First-principles data

Task: estimate the GGA-PBEsol result for LaAgOSe (P4/nmm, No. 129).
Answer: atomic volume 19.2 Å³ per atom

Q: What does PBEsol+SOC give for AuIn2 (Fm-3m) (+1.6% uniaxial strain along [111])?
A: The lowest optical phonon frequency at Γ (imaginary shown as negative) is 116.9 cm^-1.

Q: What does GGA-PBEsol give for Bi3FeO (Pm-3m, No. 221) (at the lattice parameters of Bi3GaO)?
A: The lowest optical phonon frequency at Γ (imaginary shown as negative) is -87.66 cm^-1.

Q: What does BEEF-vdW give for TaSi2C3 (Imm2, No. 44)?
A: The formation energy is 0.06 eV per atom.